Task: estimate the GGA-PBE result for the (11-20) surface of tin silicide (SnSi2) in P3m1 (hydrogen-terminated film, 6.2 Å thick).
Answer: surface energy γ relative to the bulk crystal and gas-phase H2 0.143 J/m^2

Q: What does GGA-PBE give for titanium ruthenium silicide (TiRuSi) in Pnma?
A: The lattice constant a is 6.098 Å, the cell length b is 3.955 Å, the cell parameter along the c axis is 7.263 Å, the crystal density is 6.712 g/cc, the mean nearest-neighbour (NN) spacing is 2.502 Å and the shortest interatomic distance is 2.399 Å.

Q: What does WC give for hafnium zirconium titanium oxide (Hf2ZrTiO8) in I-4 (remark: doubtful: the cell and its end members may not have kept one structure)?
A: The mixing energy relative to HfZrO4 and HfTiO4 in the I41/a structure is 3.803 meV/atom.

Task: estimate the GGA-PBEsol result for neutral interstitial lithium in antifluorite K2S (24-atom simulation cell, K-rich chemical potentials).
Answer: E_form 1.2 eV

Task: estimate the vdW-DF-C09 result for a sheet of Zr3Se2S4 in P-1 (1 layer).
Answer: valence band maximum below the vacuum level 6.2 eV

Q: What does HSE give for a two-dimensional crystal of BN?
A: The calculated largest energy gap near the Fermi level is 5.630 eV and the calculated occupied-unoccupied gap is 5.630 eV.

Task: estimate the PW91 result for intermetallic AgCuAl2 in Imm2.
Answer: bulk modulus 102 GPa

Q: What does optB86b-vdW give for a (001) film of Cd (about 11 Å thick, with Ag for the outermost Cd)?
A: The work function is 4.2 eV.

Task: estimate the r2SCAN+D3(BJ) result for a two-dimensional crystal of H4SnN2F2 in C2/m (number of layers: 2).
Answer: electron affinity 2.1 eV

Q: What does PET-OMAD-S (machine-learned potential) give for Mo2ReS3Se3 in Cm (remark: doubtful: it includes the strain energy of another functional's geometry)?
A: The ΔHf is -0.7 eV/atom.

Task: estimate the SCAN result for W.
Answer: density of states within about 0.4 eV of the Fermi energy 0.415 states/eV per atom

Q: What does SevenNet-0 (machine-learned potential) give for H substituting for O (site 4 of 4) in Hf2TiSnO8 in P2 (1 in 32)?
A: The substitution energy E_sub is 3.9 eV.

Q: What does DFT-LDA give for the (110) ordered Si0.5Sn0.5 surface in F-43m (hydrogen-terminated film, 8.6 Å thick) (remark: doubtful: the pseudopotential, basis or grid may have caused an error)?
A: The surface energy γ relative to the bulk crystal and gas-phase H2 is 0.140 J/m^2.

Task: estimate the HSE06@PBE result for thortveitite-type In2Ge2O7 in C2/m.
Answer: calculated largest energy gap near the Fermi level 3.754 eV and calculated occupied-unoccupied gap 3.754 eV
In experiments on it, the band gap is 4.43 eV.

Task: estimate the r²SCAN result for a neutral vacant oxygen site in cubic Sc2O3 in Ia-3 (40-atom simulation cell, Sc-rich chemical potentials).
Answer: E_form 0.5 eV

Task: estimate the SevenNet-0 (machine-learned potential) result for germanium incorporated on the aluminum sublattice in ordered Ga0.5Al0.5N in C222 (biaxial ε∥ = -0.5% in (110) ({100} in cubic indices), 1/8 substitution).
Answer: substitution energy E_sub 2.7 eV